Computed values

## rhombohedral Sb16Se3 [R-3m], Sb-121 Moessbauer spectrometry
r²SCAN+rVV10 results
mean isomer shift δ with respect to InSb: -3.20 mm/s

## triclinic K2Sb2TeSe3 [P1], Sb-121 Moessbauer spectrometry
r²SCAN+rVV10 results
mean isomer shift δ with respect to InSb: -4.51 mm/s

## monoclinic strontium platinum antimonide (SrPt3Sb2) [C2/m], Sb-121 Moessbauer spectrometry
r2SCAN meta-GGA results
mean isomer shift δ with respect to InSb: 1.24 mm/s

## tetragonal hafnium titanium nickel antimonide (Hf2TiNi4Sb4) [I-42m], Sb-121 Moessbauer spectrometry
r2SCAN meta-GGA results
mean isomer shift δ with respect to InSb: 2.32 mm/s

## triclinic gold tin antimonide (Au3SnSb3) [P-1], Sb-121 Moessbauer spectrometry
r²SCAN+rVV10 results
mean isomer shift δ with respect to InSb: -2.31 mm/s

## Nb4Co5Sb5 [I-4], 121Sb Mössbauer spectrum
r2SCAN meta-GGA results
mean isomer shift δ with respect to InSb: 2.49 mm/s

## monoclinic Rb2Sb2OF10 [P21/c], Sb-121 Moessbauer spectrometry
r2SCAN meta-GGA results
mean isomer shift δ with respect to InSb: 9.72 mm/s

## La3Mg2Sb6 [C2/m], 121Sb Mössbauer spectrum
r²SCAN+rVV10 results
mean isomer shift δ with respect to InSb: 0.17 mm/s

## monoclinic yttrium zirconium antimonide (Y3ZrSb4) [P2/c], Sb-121 Moessbauer spectrometry
r²SCAN+rVV10 results
mean isomer shift δ with respect to InSb: 1.51 mm/s

## SrCu6Sb4 [P-6], 121Sb Mössbauer spectrum
r2SCAN meta-GGA results
mean isomer shift δ with respect to InSb: -0.53 mm/s

## PrFeSb3 [Pbcm], 121Sb Mössbauer spectrum
r2SCAN meta-GGA results
mean isomer shift δ with respect to InSb: -0.44 mm/s

## tetragonal barium nickel palladium antimonide (Ba2NiPd3Sb4) [P-4m2], Sb-121 Moessbauer spectrometry
r2SCAN meta-GGA results
mean isomer shift δ with respect to InSb: 0.20 mm/s